Within HSE06 with spin–orbit coupling, In0.125Al0.6875Ga0.1875N/In0.375Ga0.625N on In0.1875Ga0.8125N(0001) is found to have a conduction-band offset (In0.375Ga0.625N minus In0.125Al0.6875Ga0.1875N) of -1.23 eV and a computed energy gap of In0.375Ga0.625N of 1.88 eV.

Within HSE06 with spin–orbit coupling, In0.375Ga0.625As0.875Sb0.125/Al0.75Ga0.25As0.4375Sb0.5625 on InP(001) is found to have a conduction-band offset (Al0.75Ga0.25As0.4375Sb0.5625 minus In0.375Ga0.625As0.875Sb0.125) of 0.942 eV, a valence-band offset (In0.375Ga0.625As0.875Sb0.125 minus Al0.75Ga0.25As0.4375Sb0.5625) of 0.0416 eV, a computed energy gap of In0.375Ga0.625As0.875Sb0.125 of 0.502 eV and a computed energy gap of Al0.75Ga0.25As0.4375Sb0.5625 of 1.49 eV.

Within a dielectric-dependent hybrid with spin–orbit coupling, PbTiO3/CaSnO3 on Ba0.5Pb0.5TiO3(001) (remark: this method failed a lab check: barrier for electrons) is found to have a conduction-band offset (CaSnO3 minus PbTiO3) of 0.698 eV.

Within HSE06 with spin–orbit coupling, In0.9375Ga0.0625As/AlAs on In0.49Ga0.51As(110) is found to have a conduction-band offset (AlAs minus In0.9375Ga0.0625As) of 0.836 eV, a valence-band offset (In0.9375Ga0.0625As minus AlAs) of 0.593 eV, a computed energy gap of In0.9375Ga0.0625As of 0.396 eV and a computed energy gap of AlAs of 1.83 eV.

the β-Al0.25In0.25Ga1.5O3/β-Al1.25In0.25Ga0.5O3 heterojunction, coherently strained to (001)-oriented β-Al0.25In0.25Ga1.5O3 was studied in a dielectric-dependent hybrid with spin–orbit coupling, where its conduction-band offset (β-Al1.25In0.25Ga0.5O3 minus β-Al0.25In0.25Ga1.5O3) equals 0.620 eV, its computed energy gap of β-Al0.25In0.25Ga1.5O3 equals 4.93 eV and its computed energy gap of β-Al1.25In0.25Ga0.5O3 equals 5.82 eV.

the InxGa1−xAs (x = 0.9375)/In0.5Al0.5As0.25P0.75 heterojunction, coherently strained to (001)-oriented In0.625Al0.375As was studied in HSE06 with spin–orbit coupling, where its conduction-band offset (In0.5Al0.5As0.25P0.75 minus In0.9375Ga0.0625As) equals 0.898 eV, its valence-band offset (In0.9375Ga0.0625As minus In0.5Al0.5As0.25P0.75) equals 0.511 eV, its computed energy gap of In0.9375Ga0.0625As equals 0.341 eV and its computed energy gap of In0.5Al0.5As0.25P0.75 equals 1.75 eV.

In0.6875Ga0.3125As/In0.25Al0.75As on In0.25Ga0.75As(001) was studied in HSE06 with spin–orbit coupling, where its conduction-band offset (In0.25Al0.75As minus In0.6875Ga0.3125As) equals 0.900 eV, its valence-band offset (In0.6875Ga0.3125As minus In0.25Al0.75As) equals 0.527 eV, its computed energy gap of In0.6875Ga0.3125As equals 0.505 eV and its computed energy gap of In0.25Al0.75As equals 1.93 eV.

Within a dielectric-dependent hybrid with spin–orbit coupling, β-Ga2O3/β-Al1.5In0.5O3 on β-Ga2O3(010) is found to have a conduction-band offset (β-Al1.5In0.5O3 minus β-Ga2O3) of 0.812 eV, a computed energy gap of β-Ga2O3 of 5.04 eV and a computed energy gap of β-Al1.5In0.5O3 of 6.08 eV.